{"compound": "reactant complex of the gas-phase abstraction Al(CH3CH(CH3)O)(CH3)2 + H → Al(CH3CH(CH2)O)(CH3)2 + H2", "system": "spin doublet", "method": "PW6B95-D3(BJ)//ωB97X-D3(BJ)", "remark": "not checked against measurements", "enthalpy relative to the separated reactants at 298 K [kJ mol⁻¹]": -36.2}
{"compound": "the gas-phase ligand exchange Ni(CH2CHCH2)Cp + Al(N(CH3)2)3 → Ni(N(CH3)2)Cp + Al(CH2CHCH2)(N(CH3)2)2", "method": "PW6B95-D3(BJ)//ωB97X-D3(BJ)", "remark": "not checked against measurements", "heat of reaction ΔH at 298 K [kJ mol⁻¹]": 113.5}
{"compound": "amorphous GeSe", "system": "reaction Ge-Ge + HCl → Ge-Cl + H-Ge of one molecule with one Ge-Ge bond, at one 2.52 Å bond picked as typical, with the attacked Ge bonded to 4 Ge, and the leaving Ge to 2 Se and 2 Ge at angles of 85°, 114° and 120° to the bond", "method": "r2SCAN on r2SCAN+rVV10 geometries", "remark": "the same calculation in r2SCAN+rVV10 missed its lab check on reaction energies; a learned potential made the glass; other bonds change too", "ΔE_r with respect to the isolated gas molecule and the empty glass host (exothermic if < 0) [eV]": 1.56}
{"compound": "homogeneous gas-phase silylation step CoCl2 + SiH2Cl2 → Co(SiHCl2)Cl + HCl", "method": "ωB97X-D3(BJ)", "remark": "a ground state's spin is unsure; an atom bridges the metal and another atom in the product", "entropy of reaction at 298 K and 1 bar [J/(mol K)]": 13.6, "zero-point energy correction to the reaction enthalpy [kJ mol⁻¹]": -7.2}
{"compound": "MoO2Cl2 adsorbed on Mo(110) with a precoverage of 10.7 CO nm⁻²", "system": "slab area 1.12 × 10⁻¹⁴ cm² per cell", "method": "optB88-vdW//rev-vdW-DF2", "remark": "the same calculation in rev-vdW-DF2 missed its lab check on clean surfaces; it may split as it lands", "adsorption energy, with more negative values meaning stronger binding [eV]": -1.10, "ΔΔE_ads vs. clean surface (positive = weaker binding) [eV]": 3.85}
{"compound": "otherwise Cl-passivated Si(001)-(2 × 1) surface", "system": "reaction B(CH3)3(g) → B(CH3)2* + CH3* (dissociative adsorption) at the two atoms of one dimer (bare Si and bare Si), simulation box cross-sectional area: 2.36 nm2", "method": "r2SCAN+rVV10", "ΔZPE‡ relative to the adsorbed pre-reaction complex [eV]": 0.02, "ZPE correction to the TS energy (relative to separated reactants) [eV]": 0.02, "ZPE(adsorbed pre-reaction complex) − ZPE(separated reactants) [eV]": 0.00, "zero-point energy correction to ΔE_rxn (separated reactants → product) [eV]": 0.07}
{"compound": "alpha-alumina", "space_group": "R-3c", "system": "(H_{i} + Si_{Al}) complex, μ_tot(q = +1) = 1 μB, μ_tot(q = 0) = 0 μB, q = 0 in a metastable atomic configuration", "method": "DD-r2SCAN", "remark": "one charge is never the lowest (negative U); such values missed their lab check", "E(q = +1, R_eq of q = 0) − E(q = +1, R_eq of q = +1) [eV]": 2.69, "S_HR in charge state +1, from the geometry of charge state 0": 46, "effective harmonic phonon energy of the q = +1 potential energy curve in the +1/0 configuration coordinate diagram [meV]": 54, "E(q = 0, R_eq of q = +1) − E(q = 0, R_eq of q = 0) [eV]": 2.58, "S_HR in charge state 0, from the geometry of charge state +1": 44, "effective harmonic phonon energy of the q = 0 potential energy curve in the +1/0 configuration coordinate diagram [meV]": 54}
{"compound": "bare CoSi2(111) slab whose topmost trilayer is Si–Co–Si", "system": "surface Si atom (bonded to 3 Co and Si, and to Co of the adsorbate; 0.1 Å above the adsorbate-free surface's top heavy atom) beside intact adsorbed Co2(CO)8, surface coverage 0.91 nm⁻²", "method": "RPBE ΔSCF on r2SCAN+rVV10 geometries", "remark": "its lab check passed, but had no case like this; at best metastable, as a reacted form is lower", "E_B(Si 2p3/2) (E_F = 0, calibrated to one experimental line) [eV]": 99.34, "ΔBE(Si 2p3/2) vs. the substrate peak [eV]": -0.16}
{"compound": "AA-stacked parallel bilayer of GaSe (AbbA AbbA)", "system": "under a normal load of 1 GPa, stacking sequence read from the bottom, uppercase = anion", "method": "HSE06-D3(BJ) on r2SCAN+rVV10 geometries", "remark": "not checked against measurements; sensitive to the layer spacing, which this method didn't relax", "enthalpy (energy) relative to the AbbA BccB stacking [meV per unit cell]": 152.64}
{"compound": "amorphous InGaZnO4 with 6.9 OH/nm²", "system": "gain peak (mostly the O-H stretch of hydrogen-bonded OH bonded to Ga and In) in the infrared difference spectrum (after less before, reacting groups only, field normal to the surface, 20 cm-1 line width) of the step O-ZrCl3* + H2O → O-ZrCl2(OH)* + HCl (earlier: ZrCl4 binds at O-H and loses Cl as HCl), computational cell 1.2 nm² in area", "method": "r2SCAN+rVV10", "remark": "such values missed their lab check in r2SCAN+rVV10; one small patch, and a learned potential made the glass; other bonds also changed, which the equation doesn't show; the product may have lower forms", "ν̃_harm [cm^-1]": 3302}
{"compound": "cubic diamond (carbon)", "system": "(C_{i} + Si_{C}) complex, lowest-energy configuration for each charge state", "method": "HSE06", "defect relaxation volume for q = 0 [Å^3]": 19.1, "lowest (most negative or least positive) strain derivative of the formation energy among defect orientations, (001) biaxial tension, q = 0 [meV/%]": -1176, "biaxial strain coefficient of the defect formation energy ((001) plane, tensile positive), highest value over all orientations, charge state 0 [meV/%]": -603, "lowest slope of formation energy vs. tensile strain among defect orientations, uniaxial stress along [110], charge 0 [meV/%]": -631, "rate of change of the formation energy with uniaxial-stress tensile strain along [110], q = 0, highest value over orientations [meV/%]": -276}
{"compound": "amorphous multicomponent oxide with In, Ga and Zn cations in a mole ratio of 1:3:6", "system": "42 Zn atoms, defect-free, melt-quenched sample 5", "method": "LAK on r2SCAN geometries", "remark": "such values missed their lab check; a learned potential made the glass", "mean absolute ⁶⁷Zn NQCC (C_Q) over all Zn nuclei [MHz]": 20.9, "⟨abs(C_Q)⟩ of ⁶⁷Zn over the 32 sites with 4 Zn–O bonds each [MHz]": 20.6, "⟨abs(C_Q)⟩ of ⁶⁷Zn over the 9 sites with 5 Zn–O bonds each [MHz]": 17.3}
{"compound": "(11-20) surface of α (corundum, R-3c) Ga2O3", "system": "Δμ_H2O = -1.0 eV relative to a free H2O molecule at 0 K, lowest-energy termination found", "method": "r2SCAN+rVV10", "remark": "this method missed its lab check", "surface energy [J m-2]": 1.15}
{"compound": "β-phase Si3N4 (0001) surface with areal densities of 6.0 NH2/nm² and 6.0 NH/nm²", "system": "band of the N-H stretch of hydrogen-bonded NH bonded to two Si (one mode per cell) at the reacting site after the step Ru(chd)(CO)3 → Ru(chd)(CO)2* + CO (chd = 1,3-cyclohexadiene), computational cell 1.5 nm² in area", "method": "r2SCAN+rVV10", "remark": "such values missed their lab check in r2SCAN+rVV10; the product may have lower forms; rough for a hydrogen-bonded group", "band position with Morse anharmonic correction [cm^-1]": 3341}
{"compound": "zinc-blende aluminum arsenide", "system": "Vac_{As} defect, spin magnetic moments of 1 and 0 μB in charge states +2 and +1, respectively", "method": "DD-r2SCAN + one-dimensional multiphonon theory with HSE06 coupling", "remark": "one charge is never the lowest (negative U); other routes probably dominate; such values missed their lab check badly, and real capture can be far faster", "direct multiphonon hole capture cross-section at 300 K, charge state +1 [cm²]": 3.7e-21}
{"compound": "a-Ga-Zn-O (cation ratio Ga:Zn = 1:1)", "system": "O atom (bonded to 3 Ga; 2.98 Å from the defect) at an O vacancy (charge 0; the missing O was bonded to 2 Ga and 1 Zn; nearest metals Ga at 1.4 Å, Zn at 1.8 Å, Ga at 2.0 Å, Zn at 3.1 Å and Zn at 3.2 Å)", "method": "HSE06 on r2SCAN geometries", "remark": "such values missed their lab check; a learned potential made the glass", "C_Q (e²qQ/h) of ¹⁷O [MHz]": 6.17}
{"compound": "t-Hf0.75Zr0.25O2:Ca (P42/nmc) with 3.12% Ca on the cation sublattice and 1.56% charge-compensating V_O on the O sublattice", "system": "zero external stress, random alloy modelled by one Hf23Zr8CaO63 SQS", "method": "LDA", "remark": "the same calculation in r2SCAN+rVV10 missed its lab check", "energy difference from the polar Pca2_1 phase, E − E(Pca2_1) [meV per formula unit]": 31.2}
{"compound": "initially unpassivated NiAl(110) with fluorine adsorbed to an areal density of 17.3 atoms/nm²", "system": "removal of one surface atom as NiF2(g), periodic surface cell, 0.92 nm² in area", "method": "RPBE//r2SCAN+rVV10", "remark": "not checked against measurements; a rebuilt layer, which a real surface needn't reach; an upper bound", "removal energy of the most easily removed site found, with surface species providing any ligands [eV]": 5.82}
{"compound": "Al/Mo co-doped orthorhombic Pbcn Hf0.5Zr0.5O2 with 12.5% Al and 6.25% Mo on the cation sites", "system": "zero external stress, random alloy modelled by one Hf13Zr13Al4Mo2O64 SQS", "method": "r2SCAN+rVV10", "effective coordination number (ECN) of Mo": 5.1, "mean bond length around Mo [Å]": 1.871, "effective coordination number (ECN) of O": 2.7, "mean bond length around O [Å]": 2.035}
{"compound": "HfZrO4 (HZO)", "space_group": "Pc", "system": "O_{i} defect, spin magnetic moments of 0 and 1 μB in charge states 0 and -1, respectively", "method": "HISS", "remark": "one charge is never the lowest (negative U); this method missed its lab check", "transition level ε(0/-) measured from the VBM [eV]": 3.56, "transition level ε(0/-) measured down from the CBM [eV]": 2.93}
{"compound": "4H-silicon carbide", "system": "Au_{i} defect, 4H polytype, charge +2, spin 1/2, about Cs symmetry, nucleus: Si with 4 C at 1.84 to 1.90 Å, 1 Au at 2.31 Å and 5 Si at 2.40 to 2.49 Å, part of the defect, 3.72 Å from the atom with the most spin", "method": "HSE06", "spin density integrated over the atom's Voronoi cell [electrons]": 0.021, "s-projected spin magnetization within the atom's PAW sphere [electrons]": 0.002, "l = 1 component of the spin population in the atom's PAW sphere [electrons]": 0.003, "d-projected spin magnetization within the atom's PAW sphere [electrons]": 0.002}
{"compound": "H adatom on Rh(211) at an initial EtCp coverage of 2.2 nm⁻²", "system": "slab area 1.78 × 10⁻¹⁴ cm² per cell", "method": "r2SCAN+rVV10//rev-vdW-DF2", "remark": "the same calculation in rev-vdW-DF2 missed its lab check on clean surfaces; the search may have missed a lower arrangement of the layer; the slab's lower magnetic state isn't used; the clean surface's cell may differ in width", "ΔΔE_ads vs. clean surface (positive = weaker binding) [eV]": 0.08}
{"compound": "cubic BeTe (beryllium telluride)", "space_group": "F-43m", "system": "under [100] uniaxial tensile stress", "method": "r2SCAN", "remark": "not checked against measurements; in r2SCAN an instability sets in before the peak", "ε_eng at peak tensile stress [%]": 47.5}
{"compound": "polar orthorhombic (Pca21) HfO2 with Ca on 6.25% of the cation sites and compensating vacancies on 3.12% of the O sites", "system": "(001) film at -2% biaxial strain, one quasi-random Hf30Ca2O62 cell, uniform polarization reversal with oxygen crossing the cation planes, through Pbcm", "method": "HSE06 on r2SCAN+rVV10 geometries", "calculated bandgap (at the transition state) [eV]": 4.78}
{"compound": "OH-terminated α-cristobalite SiO2(101) bearing 4.9 single Si–OH groups per square nanometer", "system": "Ta atom (in C6H18N3Ta; bonded to 3 N, and to O of the surface) of the adsorbed product of the step O-Ta(NMe2)4* + H → O-Ta(NMe2)3* + HNMe2 (earlier: Ta(NMe2)5 binds at O-H and loses NMe2 as HNMe2), surface coverage 0.61 nm⁻²", "method": "r2SCAN ΔSCF on r2SCAN+rVV10 geometries", "remark": "not checked against measurements; the product may have lower forms; about the mean of a spin-split line; less sure for a transition metal in a compound", "Ta 4f7/2 CLS relative to Ta with 5 N neighbors in gaseous Ta(N(CH3)2)5 [eV]": 0.33, "initial-state part of the Ta 4f7/2 shift (relative to Ta bonded to 5 N in gaseous Ta(NMe2)5) [eV]": 0.42, "final-state (screening) part of the Ta 4f7/2 shift (relative to Ta bonded to 5 N in gaseous Ta(NMe2)5) [eV]": -0.09}
{"compound": "cubic RuSi (ruthenium monosilicide)", "space_group": "Pm-3m", "system": "Cu_{i} defect", "method": "r2SCAN", "Bader charge on Cu [e]": -0.85, "Cu site moment, m(Cu) [Bohr magnetons]": 0, "trace of the relaxation volume tensor [Å^3]": 22.3, "closest Cu-Si contact [Å]": 2.06, "closest Cu-Ru contact [Å]": 2.29}
{"compound": "a-In-Zn-O (cation ratio In:Zn = 1:2)", "system": "Zn atom (bonded to 4 O; 3.45 Å from the defect) at an O vacancy holding one H (charge +1; as H on metal; the missing O was bonded to 3 In and 2 Zn; nearest metals Zn at 1.9 Å, In at 2.1 Å, In at 2.5 Å, In at 2.7 Å and Zn at 2.7 Å)", "method": "LAK on r2SCAN geometries", "remark": "such values missed their lab check; a learned potential made the glass", "electric quadrupole interaction constant C_Q(⁶⁷Zn) [MHz]": 23.3}
{"compound": "the transition state of the gas-phase protolysis MoCl5 + PH3 → Mo(PH2)Cl4 + HCl", "system": "doublet path", "method": "ωB97X-D3(BJ)", "d(H–Cl) of the forming bond [Å]": 1.50, "Mayer bond order of the forming H-Cl bond": 0.52}
{"compound": "gaseous NF2Br", "system": "name: bromodifluoroamine", "method": "binary-encounter-Bethe (BEB) theory on G0W0 levels//ωB97X-D3(BJ)", "remark": "not checked against measurements", "incident electron energy at maximum ionization cross section [eV]": 91}
{"compound": "O2* dissociation to 2 O* on Ru(0001) + 3.1 Me-amd/nm²", "system": "1.59 nm² cell, Me-amd: N,N'-dimethylacetamidinate", "method": "rev-vdW-DF2", "remark": "this method missed its lab check on clean surfaces' barriers", "activation energy from the adsorbed reactant [eV]": 0.05, "reverse activation energy relative to the separately adsorbed products [eV]": 3.51}
{"compound": "cassiterite (tin dioxide)", "system": "(Sb_{Sn} + In_{Sn}) complex, charge +1, spin 1/2, about Cs symmetry, nucleus: O with 2 Sn at 2.15 to 2.17 Å and 1 In at 2.28 Å, with the most spin", "method": "HSE06", "l = 1 component of the spin population in the atom's PAW sphere [electrons]": 0.711}
{"compound": "zinc-blende GaAs", "space_group": "F-43m", "system": "Se on As's site next to a vacancy of As, net spin 1 μB at charge +1 and 0 μB at charge 0", "method": "HISS", "remark": "one charge is never the lowest (negative U)", "generalized coordinate change ΔQ, charge states +1/0 [amu^½ Å]": 10.37, "ΔR_max between charge states +1 and 0 [Å]": 0.88}